Calculated properties

r2SCAN gives Mo$_3$Al$_5$ in Fmm2 (in the Ti$_3$Al$_5$ lattice) an avg. NN distance r$_{NN}$ of 2.771 angstrom and an avg. NN distance at the Mo site (12 neighbors) of 2.837 angstrom.
r2SCAN predicts that YCuSe$_2$ in P2/m (in the YCuS$_2$ lattice) has an avg. NN distance r$_{NN}$ of 2.461 angstrom and an avg. NN distance at the Se site (2 neighbors) of 2.367 angstrom.
r2SCAN gives CoBi$_2$O$_6$ in P$\bar{3}$1m (remark: doubtful: two programs disagree under PBEsol) an avg. NN distance r$_{NN}$ of 2.119 angstrom, a lattice parameter c of 4.387 angstrom and an avg. NN distance at the Bi site (6 neighbors) of 2.131 angstrom.
r2SCAN gives Sr$_2$NH in P$\bar{3}$m1 (in the Ba$_2$NH lattice) an avg. NN distance r$_{NN}$ of 2.758 angstrom and an avg. NN distance at the Sr site (6 neighbors) of 2.863 angstrom.
r2SCAN gives GeSi$_2$C$_2$Sn in P3m1 (shear strain of +3.6% between the [1$\bar{1}$00] and [11$\bar{2}$0] directions) an avg. NN distance r$_{NN}$ of 2.045 angstrom, a shortest center-to-vertex distance in the Sn coordination polyhedron of 2.153 angstrom and a longest Sn–neighbour distance in the first coordination sphere of 2.218 angstrom.
r2SCAN gives Ba$_2$CaNbO$_6$ in C2/m (-4.5% strain along the [100] axis, no transverse cell relaxation) an avg. NN distance r$_{NN}$ of 2.136 angstrom, a shortest center-to-vertex distance in the Nb coordination polyhedron of 1.958 angstrom and a longest Nb–neighbour distance in the first coordination sphere of 1.981 angstrom.
r2SCAN gives MgNiPtZn in F$\bar{4}$3m (in the MgIrPtZn lattice) an avg. NN distance r$_{NN}$ of 2.647 angstrom and an avg. NN distance at the Ni site (8 neighbors) of 2.647 angstrom.
r2SCAN gives Nb3B4 in Immm (+4.5% shear strain between [010] and [001]) an avg. NN distance r$_{NN}$ of 2.056 angstrom, a shortest center-to-vertex distance in the B coordination polyhedron of 1.808 angstrom and a longest B–neighbour distance in the first coordination sphere of 1.843 angstrom.